DFT-r2SCAN run on LiZnF4 [P21/c] finished: mean Bader charge (Li) = 0.92 e, mean Bader charge (Zn) = 1.74 e, mean Bader charge (F) = -0.67 e
DFT-r2SCAN run on Ca2Cd3O5 [C2/m] finished: mean Bader charge (Ca) = 1.55 e, mean Bader charge (Cd) = 1.21 e, mean Bader charge (O) = -1.35 e
DFT-r2SCAN run on CoNiPt [P21/m] finished: mean Bader charge (Co) = 0.39 e, mean Bader charge (Ni) = 0.17 e, mean Bader charge (Pt) = -0.56 e
DFT-r2SCAN run on Sr2CaSi6 [P6/mmm] finished: mean Bader charge (Sr) = 1.30 e, mean Bader charge (Ca) = 1.37 e, mean Bader charge (Si) = -0.66 e
DFT-r2SCAN run on FeCo4Pt3 [Immm] finished: mean Bader charge (Fe) = 0.86 e, mean Bader charge (Co) = 0.35 e, mean Bader charge (Pt) = -0.76 e
DFT-r2SCAN run on La2CoZnC [P4/mmm] finished: mean Bader charge (La) = 1.37 e, mean Bader charge (Co) = -0.17 e, mean Bader charge (Zn) = -1.05 e, mean Bader charge (C) = -1.53 e
r²SCAN+rVV10 run on Ag3NbTe4 [P-43m] finished: mean Bader charge (Ag) = 0.04 e, mean Bader charge (Nb) = 1.32 e, mean Bader charge (Te) = -0.36 e
DFT-r2SCAN run on SrCo2C2 [I4/mmm] finished: mean Bader charge (Sr) = 1.41 e, mean Bader charge (Co) = 0.47 e, mean Bader charge (C) = -1.17 e
DFT-r2SCAN run on LaCuGe2 [Cmcm] finished: mean Bader charge (La) = 1.52 e, mean Bader charge (Cu) = -0.28 e, mean Bader charge (Ge) = -0.62 e
r²SCAN+U run on BaLa2NiO5 [Immm] finished: mean Bader charge (Ba) = 1.57 e, mean Bader charge (La) = 2.05 e, mean Bader charge (Ni) = 1.24 e, mean Bader charge (O) = -1.38 e
DFT-r2SCAN run on La5PdSn2 [Pbam] finished: mean Bader charge (La) = 1.17 e, mean Bader charge (Pd) = -2.00 e, mean Bader charge (Sn) = -1.93 e
DFT-r2SCAN run on HfTiNi2Cu2Al2 [P-4m2] finished: mean Bader charge (Hf) = 1.50 e, mean Bader charge (Ti) = 1.38 e, mean Bader charge (Ni) = -1.56 e, mean Bader charge (Cu) = -1.13 e, mean Bader charge (Al) = 1.26 e
DFT-r2SCAN run on NiCu [Cm] finished: mean Bader charge (Ni) = -0.03 e, mean Bader charge (Cu) = 0.03 e
DFT-r2SCAN run on La3Os [Pnma] finished: mean Bader charge (La) = 0.74 e, mean Bader charge (Os) = -2.23 e
DFT-r2SCAN run on Sc2TiN3 [I4/mmm] finished: mean Bader charge (Sc) = 1.83 e, mean Bader charge (Ti) = 1.90 e, mean Bader charge (N) = -1.85 e
r²SCAN+U+rVV10 run on RbCrSnCl6 [P312] finished: mean Bader charge (Rb) = 0.89 e, mean Bader charge (Cr) = 1.68 e, mean Bader charge (Sn) = 1.36 e, mean Bader charge (Cl) = -0.65 e